DFT results

HSE06 ΔSCF on r2SCAN geometries run on amorphous InGaZnO4 quenched at 3 K/ps, Zn atom (neighbours O at 1.87, 1.92 and 2.01 Å; H at 1.65 Å; nearest metal Zn at 2.87 Å; 1.65 Å from the defect) at an O vacancy holding two H (charge 0; as two H on metals; the missing O was bonded to 2 In, 1 Ga and 1 Zn; nearest metals Ga at 1.7 Å, Zn at 2.0 Å, In at 2.2 Å, In at 2.6 Å and Zn at 3.3 Å) (remark: not checked against measurements; a learned potential made the glass) finished: Zn 2p core-level binding energy shift relative to the Zn average in the defect-free film = 0.18 eV